Simulation summary

- C22H15ClN2 (P-1): r²SCAN+rVV10 distance to the next valence band 0.16 eV
- ordered Cs0.25K0.75H (I4/mmm): r²SCAN+rVV10 distance to the next valence band 0.12 eV
- MgGa2Br2Cl6 (P-3): r²SCAN+rVV10 distance to the next valence band 0.10 eV
- K2WO2F4 (C2/m): DFT-r2SCAN distance to the next valence band 0.33 eV
- BaAs2Te4 (Fdd2): r²SCAN+rVV10 distance to the next valence band 0.17 eV
- Bi2NaSb3O11 (Pn-3): DFT-r2SCAN distance to the next valence band 0.00 eV
- C5H5N5O2 (P-1): r²SCAN+rVV10 distance to the next valence band 0.06 eV
- AlHg2LiS4 (I-4): DFT-r2SCAN distance to the next valence band 0.00 eV